{"formula": "H-capped silicon (100)-(2×1) surface, one H on each atom of the dimers", "case": "reaction GeCl4 → GeCl3* + Cl*, 1.18 nm² cell, gas at 10 Pa", "xc": "transition-state theory on optB88-vdW//r²SCAN+rVV10", "remark": "r2SCAN+rVV10 missed its lab check on sticking probabilities; with estimated vibrations", "base-10 logarithm of the per-site net rate in s⁻¹ at 150 °C, assuming no competing reactions": -19.8, "base-10 logarithm of the per-site net rate in s⁻¹ at 250 °C, assuming no competing reactions": -15.9, "base-10 logarithm of the per-site net rate in s⁻¹ at 350 °C, assuming no competing reactions": -13.2, "base-10 logarithm of the per-site net rate in s⁻¹ at 450 °C, assuming no competing reactions": -11.3}
{"formula": "a-SiO2 with a surface OH coverage of 4.1 per nm²", "case": "reaction [C2F3O2]* + MoO2Cl2 → Cl* + [C2F3O2]MoO2Cl at a full inhibitor layer of CF3COOH (bound by CF3COOH + OH* → C2O2F3* + H2O; 3.4 per nm²), less one molecule per cell,, 1.45 nm² cell, gas at 10 Pa", "xc": "transition-state theory on rev-vdW-DF2//r²SCAN+rVV10", "remark": "not checked against measurements; an unconfirmed saddle; one patch of a glass that a learned potential made; the slab has a lower form; with estimated vibrations", "base-10 logarithm of the per-site net rate in s⁻¹ at 250 °C, assuming no competing reactions": -10.2, "base-10 logarithm of the per-site net rate in s⁻¹ at 400 °C, assuming no competing reactions": -8.2, "base-10 logarithm of the per-site net rate in s⁻¹ at 550 °C, assuming no competing reactions": -6.9}
{"formula": "bare Ru(0001) slab", "case": "reaction [C2H5O]* + Hf(NMe2)4 → NMe2* + [C2H5O]Hf(NMe2)3 (Hf(NMe2)4 = tetrakis(dimethylamido)hafnium) at a full inhibitor layer of ethanol (bound by EtOH → C2H5O* + ½ H2; 5.7 per nm²), less one molecule per cell,, 1.57 nm² cell, gas at 10 Pa", "xc": "transition-state theory on r²SCAN+rVV10", "remark": "not checked against measurements; from a constrained structure, not a true saddle; the separated products may be too high; the top may be a constrained point on the way into the layer; with estimated vibrations", "base-10 logarithm of the per-site net rate in s⁻¹ at 150 °C, assuming no competing reactions": -14.4, "base-10 logarithm of the per-site net rate in s⁻¹ at 250 °C, assuming no competing reactions": -12.9, "base-10 logarithm of the per-site net rate in s⁻¹ at 350 °C, assuming no competing reactions": -11.9}
{"formula": "amorphous Si3N4 with 4.3 NH2 and 4.3 NH per nm²", "case": "reaction Hthd → thd* + H* (by O-H scission, opening one of the surface's Si-N bonds; Hthd = 2,2,6,6-tetramethyl-3,5-heptanedione (enol)), 2.33 nm² cell, gas at 10 Pa", "xc": "transition-state theory on HSE06-D3(BJ)//r²SCAN+rVV10", "remark": "r2SCAN+rVV10 missed its lab check on sticking probabilities; its edge-sharing tetrahedra may be unusually reactive; one patch of a glass that a learned potential made; the product can fall back, so it assumes a further step that takes 1 s; the slab has a lower form; with estimated vibrations", "base-10 logarithm of the per-site net rate in s⁻¹ at 150 °C, assuming no competing reactions": -9.2, "base-10 logarithm of the per-site net rate in s⁻¹ at 250 °C, assuming no competing reactions": -10.3, "base-10 logarithm of the per-site net rate in s⁻¹ at 350 °C, assuming no competing reactions": -11.1, "base-10 logarithm of the per-site net rate in s⁻¹ at 450 °C, assuming no competing reactions": -11.7}
{"formula": "a-HfO2 with a surface OH coverage of 6.7 per nm²", "case": "reaction O-H* + PH2(tBu) → O-PH(tBu)* + H2 (PH2(tBu) = (tert-butyl)phosphine), 1.19 nm² cell, gas at 10 Pa", "xc": "transition-state theory on r²SCAN+rVV10", "remark": "this method missed its lab check on sticking probabilities; one patch of a glass that a learned potential made; other bonds change too; with estimated vibrations", "base-10 logarithm of the per-site net rate in s⁻¹ at 150 °C, assuming no competing reactions": -15.5, "base-10 logarithm of the per-site net rate in s⁻¹ at 250 °C, assuming no competing reactions": -12.8, "base-10 logarithm of the per-site net rate in s⁻¹ at 350 °C, assuming no competing reactions": -10.9, "base-10 logarithm of the per-site net rate in s⁻¹ at 450 °C, assuming no competing reactions": -9.5}
{"formula": "a-Al2O3 with a surface OH coverage of 7.2 per nm²", "case": "reaction [CHO2]* + MoO2Cl2 → Cl* + [CHO2]MoO2Cl* at a full inhibitor layer of HCOOH (bound by HCOOH + OH* → CHO2* + H2O; 4.5 per nm²), 1.11 nm² cell, gas at 10 Pa", "xc": "transition-state theory on r²SCAN+rVV10", "remark": "not checked against measurements; an unconfirmed saddle; one patch of a glass that a learned potential made; other bonds change too; the product can fall back, so it assumes a further step that takes 1 s; the slab has a lower form; with estimated vibrations", "base-10 logarithm of the per-site net rate in s⁻¹ at 250 °C, assuming no competing reactions": -8.4, "base-10 logarithm of the per-site net rate in s⁻¹ at 400 °C, assuming no competing reactions": -9.7, "base-10 logarithm of the per-site net rate in s⁻¹ at 550 °C, assuming no competing reactions": -10.5}
{"formula": "bare W(110) slab", "case": "reaction WCl5 → WCl5* (between the inhibitors) at a full inhibitor layer of bis(dimethylamino)dimethylsilane (bound by SiMe2(NMe2)2 → SiC4H12N* + C2H6N*; 1.3 per nm²), 1.48 nm² cell, gas at 10 Pa", "xc": "transition-state theory on rev-vdW-DF2//r²SCAN+rVV10", "remark": "not checked against measurements; from a constrained structure, not a true saddle; the adsorbed precursor is ionized, so this holds only at about one per cell; the top may be a constrained point on the way into the layer; with estimated vibrations", "base-10 logarithm of the per-site net rate in s⁻¹ at 250 °C, assuming no competing reactions": 4.1, "base-10 logarithm of the per-site net rate in s⁻¹ at 400 °C, assuming no competing reactions": 4.0, "base-10 logarithm of the per-site net rate in s⁻¹ at 550 °C, assuming no competing reactions": 3.7}
{"formula": "Cu2O(100) with bridging OH at an areal density of 5.6/nm², standing in for copper's native oxide", "case": "reaction [C2H5O]* + Ru(EtCp)2 → EtCp* + [C2H5O]Ru(EtCp) (Ru(EtCp)2 = bis(ethylcyclopentadienyl)ruthenium) at a full inhibitor layer of ethanol (bound by EtOH + OH* → C2H5O* + H2O; 5.6 per nm²), less one molecule per cell,, 1.43 nm² cell, gas at 10 Pa", "xc": "transition-state theory on r²SCAN+rVV10", "remark": "not checked against measurements; from a constrained structure, not a true saddle; the final products' energy is unknown; with estimated vibrations", "base-10 logarithm of the per-site net rate in s⁻¹ at 150 °C, assuming no competing reactions": -44.4, "base-10 logarithm of the per-site net rate in s⁻¹ at 250 °C, assuming no competing reactions": -36.0, "base-10 logarithm of the per-site net rate in s⁻¹ at 350 °C, assuming no competing reactions": -30.2}
{"formula": "clean TiN(100)", "case": "reaction MoOF4 → MoOF3* + F* at a full inhibitor layer of acetylacetone (enol) (bound by Hacac → C5H7O2* + ½ H2; 3.4 per nm²), 1.78 nm² cell, gas at 10 Pa", "xc": "transition-state theory on optB88-vdW//r²SCAN+rVV10", "remark": "not checked against measurements; each molecule is taken to wait as the bound ion; its electronic state is in doubt; the adsorbed precursor is ionized, so this holds only at about one per cell; the product can fall back, so it assumes a further step that takes 1 s; with estimated vibrations", "base-10 logarithm of the per-site net rate in s⁻¹ at 250 °C, assuming no competing reactions": -5.6, "base-10 logarithm of the per-site net rate in s⁻¹ at 400 °C, assuming no competing reactions": -5.1, "base-10 logarithm of the per-site net rate in s⁻¹ at 550 °C, assuming no competing reactions": -6.6}
{"formula": "bare Cu(111) slab", "case": "reaction HfCp(NMe2)3 → Hf(C5H5)(NMe2)2* + NMe2* (HfCp(NMe2)3 = (cyclopentadienyl)tris(dimethylamido)hafnium) at a full inhibitor layer of 3-hexyne (bound by hexyne → C6H9* + ½ H2; 2.7 per nm²), 1.48 nm² cell, gas at 10 Pa", "xc": "transition-state theory on r²SCAN+rVV10", "remark": "not checked against measurements; from a constrained structure, not a true saddle; the final products' energy is unknown; with estimated vibrations", "base-10 logarithm of the per-site net rate in s⁻¹ at 150 °C, assuming no competing reactions": -32.8, "base-10 logarithm of the per-site net rate in s⁻¹ at 250 °C, assuming no competing reactions": -27.6, "base-10 logarithm of the per-site net rate in s⁻¹ at 350 °C, assuming no competing reactions": -24.1}
{"formula": "bare Mo(110) slab", "case": "reaction MoCl5 → MoCl4* + Cl* at a full inhibitor layer of methanesulfonic acid (bound by MeSO3H → CH3SO3* + ½ H2; 5.9 per nm²), 1.54 nm² cell, gas at 10 Pa", "xc": "transition-state theory on optB88-vdW//r²SCAN+rVV10", "remark": "not checked against measurements; each molecule is taken to wait as the bound ion; the adsorbed precursor is ionized, so this holds only at about one per cell; the inhibitors move aside, over an unknown barrier; the product can fall back, so it assumes a further step that takes 1 s; with estimated vibrations", "base-10 logarithm of the per-site net rate in s⁻¹ at 250 °C, assuming no competing reactions": -19.5, "base-10 logarithm of the per-site net rate in s⁻¹ at 400 °C, assuming no competing reactions": -18.3, "base-10 logarithm of the per-site net rate in s⁻¹ at 550 °C, assuming no competing reactions": -17.5}
{"formula": "amorphous TiO2 with 4.1 OH per nm²", "case": "reaction C6H6N* + H2O → aniline + OH* at a full inhibitor layer of aniline (bound by aniline + OH* → C6H6N* + H2O; 2.7 per nm²), 1.46 nm² cell, gas at 10 Pa", "xc": "transition-state theory on rev-vdW-DF2//r²SCAN+rVV10", "remark": "r2SCAN+rVV10 missed its lab check on layers' densities and losses; a lower path may exist; one patch of a glass that a learned potential made", "base-10 logarithm of the per-site net rate in s⁻¹ at 150 °C, assuming no competing reactions": 2.1, "base-10 logarithm of the per-site net rate in s⁻¹ at 250 °C, assuming no competing reactions": 1.8, "base-10 logarithm of the per-site net rate in s⁻¹ at 350 °C, assuming no competing reactions": 1.7, "base-10 logarithm of the per-site net rate in s⁻¹ at 450 °C, assuming no competing reactions": 1.6}